1. monoclinic HfO2, W interstitial (W_i), charge +3, spin 1/2, about C1 symmetry, nucleus: O with 1 W at 2.05 Å and 3 Hf at 2.17 to 2.19 Å, 2.05 Å from the atom with the most spin: PBEsol on HSE06 geometries ¹⁷O hyperfine coupling (Axx + Ayy + Azz)/3 -0.06 MHz, anisotropic ¹⁷O hyperfine coupling constant b (A∥ = a + 2b) -7.46 MHz, ∫(ρ↑ − ρ↓) dV over the atom's Voronoi cell 0.063 electrons
2. α-Al2O3 (R-3c), C on Al's site, charge +3, spin 1, about C1 symmetry, nucleus: O with 4 Al at 1.88 to 2.05 Å, 2.41 Å from the atom with the most spin: PBEsol on HSE06 geometries ¹⁷O hyperfine coupling (Axx + Ayy + Azz)/3 -9.69 MHz, anisotropic ¹⁷O hyperfine coupling constant b (A∥ = a + 2b) -18.0 MHz, e²qQ/h for ¹⁷O -1.92 MHz, ∫(ρ↑ − ρ↓) dV over the atom's Voronoi cell 0.224 electrons
3. α-quartz SiO2, N–Cu complex (N_O–Cu_i), charge +2, spin 1, about C1 symmetry, nucleus: O with 2 Si at 1.59 to 1.63 Å, 2.61 Å from the atom with the most spin: HSE ¹⁷O hyperfine coupling (Axx + Ayy + Azz)/3 -7.22 MHz, anisotropic ¹⁷O hyperfine coupling constant b (A∥ = a + 2b) -3.87 MHz, e²qQ/h for ¹⁷O -5.00 MHz, EFG asymmetry parameter η 0.18, ∫(ρ↑ − ρ↓) dV over the atom's Voronoi cell 0.043 electrons, net s-electron spin within the atom's projector augmented-wave sphere 0.002 electrons